Computed values

When AgMn2GaTe4 [No. 121] is calculated with HSE06 (remark: not the ground state), the highest spin magnetic moment among all atomic sites is 4.467 Bohr magnetons.